Computed values

Q: What does crystal optics for second-harmonic generation (r²SCAN+rVV10's bands, shifted to HSE06's gap) give for half-Heusler LiCaP [F-43m] (wavelength: 1550)?
A: The double refraction for 1550 nm light is 0.000.